Calculations on Nb6Pd7 [R-3m] with PET-OMat-S (machine-learned potential) yield a Voigt–Reuss–Hill shear modulus of 62.40 GPa, an aggregate Young's modulus Y (VRH) of 167.8 GPa, an elastic tensor component C<sub>11</sub> of 283.7 GPa, an elastic tensor component C<sub>12</sub> of 139.3 GPa, an elastic tensor component C<sub>13</sub> of 117.6 GPa and an elastic tensor component C<sub>33</sub> of 302.8 GPa.
Calculations on Ag2CaBr4 [C2/m] with DFT (r2SCAN) yield a Voigt–Reuss–Hill shear modulus of 6.66 GPa, an aggregate Young's modulus Y (VRH) of 18.18 GPa, a Voigt-Reuss-Hill Poisson ratio ν<sub>VRH</sub> of 0.365, a longitudinal sound velocity v<sub>l</sub> (polycrystalline) of 2.628 km s⁻¹ and a polycrystalline transverse sound velocity of 1.212 km s⁻¹.
With SevenNet-l3i5 (machine-learned potential), we obtain for Nb5Mo4Co [P4/mmm] a Voigt–Reuss–Hill shear modulus of 35.81 GPa, an aggregate Young's modulus Y (VRH) of 101.8 GPa, an elastic tensor component C<sub>11</sub> of 267.0 GPa, an elastic tensor component C<sub>12</sub> of 192.9 GPa, an elastic tensor component C<sub>13</sub> of 189.9 GPa and an elastic tensor component C<sub>33</sub> of 270.4 GPa.
With PET-OMat-S (machine-learned potential), we obtain for NiCo<sub>2</sub>Mn [I-4m2] a Voigt–Reuss–Hill shear modulus of 123.5 GPa, an aggregate Young's modulus Y (VRH) of 281.9 GPa, an elastic tensor component C<sub>11</sub> of 231.4 GPa, an elastic tensor component C<sub>12</sub> of 92.19 GPa, an elastic tensor component C<sub>13</sub> of 86.48 GPa and an elastic tensor component C<sub>33</sub> of 191.1 GPa.